First-principles data

- InGaZnO4 in a low-density amorphous state at 4.75 g/cm³, O vacancy (charge +1; the missing O was bonded to 1 In and 3 Zn; nearest metals In at 2.1 Å, Zn at 2.1 Å, Zn at 2.4 Å, Zn at 3.0 Å and Zn at 3.1 Å): r2SCAN meta-GGA (remark: not checked against measurements; a learned potential made the glass; it may ionize in a larger cell; this form is never the stable one in HSE06) standard deviation σ of the entire In, Ga and H hyperfine pattern in ESR 499.6 mT, standard deviation of the complete electron paramagnetic resonance line shape from hyperfine coupling to all indium, gallium and hydrogen nuclei but the single largest contributor 39.2 mT, effective fraction of the ~170-atom cell over which the spin is delocalised (participation ratio) 0.048